First-principles data

When AsCa2Cl3P2Si2 in Cm is calculated with MACE-MPA-0 (machine-learned potential), the formation energy is -0.9 eV/atom.
When Ge4Ta2TiV in P2/m is calculated with GGA-PBE (remark: doubtful: it includes the strain energy of another functional's geometry), the formation energy is 0.0 eV/atom.
We ran GGA-PBEsol on AgCuAuSn in F-43m and found that its formation energy is 0.0 eV/atom.
When Al3B5N8 in Imm2 is calculated with GGA-PBEsol (remark: doubtful: it includes the strain energy of another functional's geometry), the formation energy is -0.8 eV/atom.
When Al2GaLaO6 in R3 is calculated with GGA-PBE, the formation energy is -2.7 eV/atom.
When SrMgSe2 in P4/mmm is calculated with MACE-MPA-0 (machine-learned potential), the formation energy is -1.5 eV/atom.
When half-Heusler FeSbTa in F-43m is calculated with DFT-LDA, the formation energy is -0.4 eV/atom.
When Ge2SiC in R3m is calculated with MACE-MPA-0 (machine-learned potential), the formation energy is 0.4 eV/atom.